{"formula": "wurtzite gallium mononitride", "sg": "P63mc, no. 186", "case": "O_{N}-Fe_{Ga} pair, charge +1, spin 5/2, about Cs symmetry, nucleus: Ga with 4 N at 1.94 to 1.95 Å, 3.2 Å from the atom with the most spin", "xc": "PBEsol on HSE06 geometries", "quadrupole coupling eQVzz/h of ⁶⁹Ga [MHz]": -3.94, "net spin on the atom (in its Voronoi cell) [electrons]": 0.017}